Simulation summary

DD-RSH-CAM run on Al4Sb3As (space group P-43m), O on As's site, an ordered alloy (remark: spin-orbit coupling matters here, and is left out; this method missed its lab check) finished: transition level ε(+/-) measured from the VBM = 0.78 eV, transition level ε(+/-) measured down from the CBM = 0.69 eV
PBEsol ΔSCF on r2SCAN geometries run on monoclinic HfO₂ (space group P2₁/c), V_O-Sc_Hf pair, charge +1, on the O site with 3 Hf at 2.04 to 2.14 Å, atom: Hf with 6 O at 2.02 to 2.15 Å, 2.3 Å from the defect (remark: such values missed their lab check, which had only other elements; the frozen core may make Hf's shifts 10 to 20% too large) finished: Hf 4f core-level shift (CLS) referenced to the ideal bulk crystal = 0.40 eV